Formula; Space group; Case; Functional; Remark; Result
orthorhombic TiIn(100); Pmma; 9.7 Å film; r2SCAN+SOC; -; specific surface energy 1.17 J/m^2
In3GaS4; P2/m; As substituting for S (site 1 of 4), 1 in 16; HSE; -; "computed largest gap near E_F 1.354 eV; computed E_gap (HOMO-LUMO) 0.000 eV"
monoclinic FeAuSb4(110); P2/m; 6.3 Å film; r²SCAN; -; "mean NN distance 2.472 angstrom; slab thickness between the outermost nuclei 4.268 angstrom; minimum atomic pair distance r_min 2.412 angstrom"
InGa3Al4P8; R3m; neutral P vacancy (site 8 of 8), 48-atom cell; TASK; doubtful; M_tot per cell 1 Bohr magnetons
cubic Cu3AsS4; P-43m; Sn-for-S substitution, 1 in 16; LDA; -; D(E) averaged from about 0.4 eV below to about 0.4 eV above E_F 0.324 states/eV per atom
Fe4Ni; -; thin (10-11)-oriented layer, about 8 Å thick ({733} on the underlying cubic axes), with Cu for the outermost Fe; GAM; -; work function 4.18 eV
γ-TeO2; P212121; V substituting for Te, 1 in 8; r²SCAN; doubtful; largest atomic spin magnetic moment 0.750 Bohr magnetons
Zn3V2O8; R-3m; -; LDA; -; atomic volume 10.6 A^3/atom
Ni4Zn3Ge; I4/mmm; -; HSE; -; D(E) averaged from about 0.2 eV below to about 0.2 eV above E_F 0.369 states/eV per atom
tetragonal Ta5W3; P4/mmm; Sc-for-Ta substitution (site 3 of 3), 1 in 20; BEEF-vdW; -; D(E) averaged from about 0.4 eV below to about 0.4 eV above E_F 1.009 states/eV per atom
hexagonal Y6PdIn2; P-62m; Lu-for-Y substitution (14-fold site), 1 in 18; rev-vdW-DF2; doubtful: it includes the strain energy of another functional's geometry; substitutional energy 0.02 eV
monoclinic InAu2Sb; Pm; -; HSE; -; D(E) averaged from about 0.4 eV below to about 0.4 eV above E_F 0.346 states/eV per atom
CuIrS2; R-3m; (11-20) surface, 10.7 Å film; optB86b-vdW; doubtful: it includes the strain energy of another functional's geometry; specific surface energy 1.19 J/m^2
monoclinic BaInTaO5(110); C2/c; 11.0 Å film; MACE-MPA-0+D3(BJ) (machine-learned potential); -; specific surface energy 0.97 J/m^2
trigonal CdZn2S2Te(11-20); P3m1; 8.1 Å film; HSE; -; "mean NN distance 2.387 angstrom; slab thickness between the outermost nuclei 6.989 angstrom; minimum atomic pair distance r_min 2.275 angstrom"
rhombohedral SnGe4S4Te(11-20); R3m; 5.8 Å film; HSE; -; ionization energy 4.86 eV
hexagonal Hf6AlAs2; P-62m; -; r²SCAN; -; "unit-cell edge length a 7.248 angstrom; length of lattice vector c 3.850 angstrom; volumetric mass density 11.83 g cm⁻³; mean NN distance 2.765 angstrom; minimum atomic pair distance r_min 2.653 angstrom"
tetragonal Sc5Ag4Al(110); P4/mmm; 4.8 Å film; HSE12; doubtful: it includes the strain energy of another functional's geometry; specific surface energy 1.29 J/m^2
tetragonal Cu5Al4; I4/mmm; -; r²SCAN; -; "unit-cell edge length a 7.865 angstrom; length of lattice vector c 3.746 angstrom; volumetric mass density 6.101 g cm⁻³; mean NN distance 2.540 angstrom; mean interatomic distance between copper and its 12 nearest neighbouring atoms 2.610 angstrom"
tetragonal AgInGeO4; I-4; neutral O self-interstitial, 28-atom cell; SOGGA11; doubtful: the moment doesn't fit the electron count, so bands are partly filled on this k-mesh; "M_tot per cell 0.650 Bohr magnetons; largest atomic spin magnetic moment 0.163 Bohr magnetons"
rhombohedral CaScSe2(10-10); R-3m; 6.8 Å film; r²SCAN; -; specific surface energy 1.08 J/m^2
La3SnO3; C2/m; Ga substituting for Sn, 1 in 4; GGA-PBEsol; doubtful: the average over energy may be far from the value at the Fermi level itself, and can even change the other way; D(E) averaged from about 0.4 eV below to about 0.4 eV above E_F 0.244 states/eV per atom
tetragonal ZrCuSi2(100); P4/nmm; 7.4 Å film; GGA-PBEsol; -; specific surface energy 2.13 J/m^2
monoclinic ZnBi2O4; C2/m; -; HSE; -; "unit-cell edge length a 10.39 angstrom; lattice parameter b 3.414 angstrom; length of lattice vector c 6.692 angstrom; volumetric mass density 8.515 g cm⁻³; mean NN distance 2.066 angstrom; β (conventional cell) 115.9 deg"
palmierite-type Ba3Nb2O8; R-3m; Sr substituting for Ba (4-fold site), 1 in 6; HSE; -; substitutional energy 0.19 eV
tetragonal La2FeGaC; P4/mmm; -; HSE; doubtful; atomic volume 22.5 A^3/atom
tetragonal MgAuZn2(100); I4/mmm; 8.1 Å film; r²SCAN; -; "mean NN distance 2.697 angstrom; slab thickness between the outermost nuclei 6.354 angstrom; minimum atomic pair distance r_min 2.652 angstrom"
Y3PtAl3Ge2; P-62m; (10-10) surface, 18.0 Å film; r²SCAN; -; work function 2.91 eV
orthorhombic ScVO3; Pnma; -; GGA-PBEsol; -; atomic volume 9.9 A^3/atom
InAl5P5Sb; Cm; neutral Sb-on-Al antisite (site 4 of 5), 36-atom cell, from the pure elements; SevenNet-l3i5+D3(BJ) (machine-learned potential); -; formation energy 1.57 eV
Fr2PtH4; I4/mmm; neutral H vacancy, 28-atom cell; DD-RSH-CAM; -; "computed E_gap (HOMO-LUMO) 2.440 eV; M_tot per cell 1 Bohr magnetons; largest atomic spin magnetic moment 0.146 Bohr magnetons"
CaPdF4; I4/mcm; Bi substituting for Ca, 1 in 4; mBEEF; doubtful: it includes the strain energy of another functional's geometry; substitutional energy 6.47 eV